{"compound": "inward migration of F at the N-terminated (101̄1) surface of ε-TaN", "system": "4.8 F/nm² adlayer (4/cell), weakest-bound atom, subsurface ≤ 2.15 Å deep → 2.15–4.3 Å deep, most stable site of each range, rest on the surface", "method": "r²SCAN+rVV10 on rescaled rev-vdW-DF2 geometries", "remark": "not checked against measurements; metastable, as a structure with a displaced host atom lies lower; the saddle leads to a state with a displaced host atom; not the effective barrier, as the route passes a lower minimum that would trap the atom", "energy of the saddle point relative to the starting site, without zero-point energy [eV]": 0.89}